According to r2SCAN+rVV10, Cs₃Rb(O₂)₄ (space group I-42m, #121) has a mh* (ab plane) of 9.9 m₀.
According to r2SCAN+U+rVV10, Rb₃Mn₂PdCl₉ (space group P-3m1, #164) has a Rb 4p PDOS per atom integrated over occupied states of 6.0, a Rb 4p-band center vs. VBM (occupied states) of -9.29 eV, a Mn 3d PDOS per atom integrated over occupied states of 5.2, a Mn 3d-band center vs. VBM (occupied states) of -2.91 eV, a Pd 4d PDOS per atom integrated over occupied states of 8.7 and a Pd 4d-band center vs. VBM (occupied states) of -1.88 eV.
At the r²SCAN level, TaCuGa (space group I4/mmm) shows a Re(ε) at 633 nm of 5.7 and an ε″(633 nm) of 18.
According to r²SCAN, Sc₂AgC (space group R-3m, #166) (remark: metallic, and in good metals electrons carry most of the heat) has a bulk-to-shear modulus ratio of 2.24, a longitudinal sound velocity of 5.26 km s⁻¹, a shear wave velocity of 2.79 km s⁻¹, a Debye-averaged speed of sound of 3.11 km s⁻¹, a characteristic Debye temperature Θ of 359 K and a glass limit of κ_lat of 0.90 W m⁻¹ K⁻¹.